First-principles data

We ran HSE on the point defect V_Hf in ferroelectric orthorhombic HfO2 (charge -3, spin 1/2, about C1 symmetry, nucleus: O with 4 Hf at 2.16 to 2.27 Å and 1 O at 2.20 Å, 2.2 Å from the atom with the most spin) (remark: this charge is never the stable one; the electron may be partly the host's own) and found that its l = 1 component of the spin population in the atom's PAW sphere is 0.151 electrons.
When the (F_i + As_Si) complex in low quartz (SiO2) (charge +1, spin 1/2, about C1 symmetry, nucleus: O with 1 As at 1.68 Å and 1 Si at 1.68 Å, 2.38 Å from the atom with the most spin) is calculated with HSE, the l = 1 component of the spin population in the atom's PAW sphere is 0.034 electrons.
When the (H_i + Mg_Al) complex in sapphire (Al2O3) (charge +1, spin 1/2, about C1 symmetry, nucleus: O with 3 Al at 1.88 to 1.99 Å, with the most spin) is calculated with HSE (remark: this charge is never the stable one), the l = 1 component of the spin population in the atom's PAW sphere is 0.642 electrons.
We ran HSE on the point defect Pt_Ga in ZnGaInO4 (P2/m) (Ga and Zn ordered in rows, charge 0, spin 1/2, about Cs symmetry, nucleus: O with 2 Zn at 1.97 Å, 1 Ga at 2.02 Å and 1 Pt at 2.18 Å, 2.18 Å from the atom with the most spin) and found that its l = 1 component of the spin population in the atom's PAW sphere is 0.199 electrons.
We ran HSE on the point defect C_i in beta-Si3N4 (charge -1, spin 1/2, about Cs symmetry, nucleus: N with 3 Si at 1.69 to 1.78 Å, 2.48 Å from the atom with the most spin, mean of 2 alike) and found that its l = 1 component of the spin population in the atom's PAW sphere is 0.022 electrons.
We ran HSE on the point defect Al_Zr in ZrHfO4 (Pc) (polar orthorhombic phase, Hf and Zr in alternate (001) planes, charge 0, spin 1/2, about C1 symmetry, nucleus: O with 1 Al at 1.99 Å, 1 Zr at 2.04 Å and 1 Hf at 2.15 Å, 2.45 Å from the atom with the most spin) (remark: a lower, rearranged state exists) and found that its l = 1 component of the spin population in the atom's PAW sphere is 0.093 electrons.
When the (V_O + B_Si) complex in sinoite (Si2N2O) (charge 0, spin 1/2, about C1 symmetry, nucleus: N with 3 Si at 1.72 to 1.74 Å, 1.74 Å from the atom with the most spin) is calculated with HSE, the l = 1 component of the spin population in the atom's PAW sphere is 0.054 electrons.